Calculated properties

formula, symmetry, functional, remark, result
ZrNbC, P-62m, HSE06, doubtful: it includes the strain energy of another functional's geometry, energy of formation -0.1 eV/atom
Cu2TlAlSe4, "I-42m, #121", HSE06, -, theoretical band gap 0.5 eV
TiZnGa2, "P4/mmm, #123", r2SCAN, -, energy of formation -0.4 eV/atom
Ag2Sb, "Fm-3m, #225", HSE06, -, volume 23 Å³/atom